Calculated properties

| crystal | system | method | remark | shortest bond length Pt-Pt [Å] | longest bond length Pt-Pt [Å] | bond length Pt-Cl (to the adsorbate) [Å] |
|---|---|---|---|---|---|---|
| Pt(111) slab with a p(2×2) array of O adatoms in threefold fcc positions (¼ monolayer) | surface Pt atom (bonded to 9 Pt, and to Cl of the adsorbate; 1.2 Å below the adsorbate-free surface's top heavy atom) beside reacted SiMe3Cl (split into C3H9Si (on O) and Cl (on Pt)), adsorbate coverage of 0.94 per nm² | r2SCAN+rVV10 | other products may be lower | 2.79 | 2.81 | 2.31 |